DFT results

Task: estimate the DFT-r2SCAN result for TiNb3 (space group P4/mmm).
Answer: DOS within ~0.2 eV of EF 1.611 states/eV per atom, mean Fermi speed 4.081 10⁵ m/s, VRH shear modulus G 33.15 GPa, E_Hill 93.00 GPa, C11 201.8 GPa and C12 144.8 GPa
In experiments on Ti0.25Nb0.75 (alloy, Im-3m), the Young's modulus is 104 GPa (298 K, dynamic impact).

Q: What does DFT (LDA) give for ScIn3Bi2O4 (space group Amm2)?
A: The formation energy is -1.43 eV/atom.

Q: What does DFT-PBEsol give for orthorhombic CuCoW (space group Imm2, #44)?
A: The formation energy is 0.14 eV/atom.

Q: What does HSE06+D3 give for tetragonal ZrCl₄ (space group I4̄2m, #121) (at 4 gigapascals)?
A: The lowest ω_opt(Γ) (< 0 if imaginary) is 89.87 1/cm.